{"compound": "C15H12N4O4", "space_group": "P-1, #2", "method": "r2SCAN+rVV10 shifted to the HSE06 gap", "onset of direct absorption at 1 per μm [eV]": 3.51, "calculated onset above band gap [eV]": 0.08, "onset of direct absorption at 10 per μm [eV]": 4.29, "direct absorption at 589 nm [per μm]": 0.00, "efficiency of an ideal solar cell 0.5 μm thick by direct absorption [%]": 1.1}
{"compound": "SnIn2NiO6", "space_group": "R3, #146", "method": "r2SCAN+U shifted to the HSE06 gap", "onset of direct absorption at 1 per μm [eV]": 3.53, "calculated onset above band gap [eV]": 0.69, "onset of direct absorption at 10 per μm [eV]": 4.32, "direct absorption at 589 nm [per μm]": 0.00, "efficiency of an ideal solar cell 0.5 μm thick by direct absorption [%]": 1.7}